DFT results

Compound	Symmetry	System	Theory	Rise of the phonon-limited resistivity with temperature at 300 K in r2SCAN, with any correction for spin-orbit coupling [% per K]
Hf3Te2	I4/mmm	-	Ziman's formula (on r²SCAN's electron-phonon coupling, with PBEsol's spin-orbit correction)	0.342
ScIr3B	Pm-3m	-	Ziman's formula (on r²SCAN's electron-phonon coupling, with PBEsol's spin-orbit correction)	0.351
CaAu4Cd2	I4/mmm	-	Ziman's formula (on r²SCAN's electron-phonon coupling, with PBEsol's spin-orbit correction)	0.341
Sc4AsTe3	P-3m1	spin-orbit: if heavy	Ziman's formula (on r²SCAN's electron-phonon coupling, with PBEsol's spin-orbit correction)	0.364
L12 HfRh3	-	-	Ziman's formula (on r²SCAN's electron-phonon coupling, with PBEsol's spin-orbit correction)	0.363
YPtGe	Pnma	-	Ziman's formula (on r²SCAN's electron-phonon coupling, with PBEsol's spin-orbit correction)	0.350
Ta5Ge3	I4/mcm	-	Ziman's formula (on r²SCAN's electron-phonon coupling, with PBEsol's spin-orbit correction)	0.356
Zr6PtBi2	P-62m	-	Ziman's formula (on r²SCAN's electron-phonon coupling, with PBEsol's spin-orbit correction)	0.353
ScHfMo4	F-43m	spin-orbit: if heavy	Ziman's formula (on r²SCAN's electron-phonon coupling, with PBEsol's spin-orbit correction)	0.366
Ti3TaC4	Pm-3m	-	Ziman's formula (on r²SCAN's electron-phonon coupling, with PBEsol's spin-orbit correction)	0.502
NiIrP	Pnma	spin-orbit: if heavy	Ziman's formula (on r²SCAN's electron-phonon coupling, with PBEsol's spin-orbit correction)	0.364
Sc4Bi3Te	Cmmm	-	Ziman's formula (on r²SCAN's electron-phonon coupling, with PBEsol's spin-orbit correction)	0.362